Calculated properties

rev-vdW-DF2 predicts that RhO(hfac)(ads) on Rh(211) (hfac: hexafluoroacetylacetonate) (remark: this method missed its lab check) has a formation energy (against Rh(s), H2O(g), CH4(g), HF(g) and H2(g)) of 8.45 eV.

RPBE//rev-vdW-DF2 gives Mo(N(CH3)2)3(NH) adsorbed on Mo/N-terminated β-Mo2N(001) (remark: the same calculation in rev-vdW-DF2 missed its lab check) a formation energy (against Mo(s), CH4(g), NH3(g) and H2(g)) of 6.55 eV.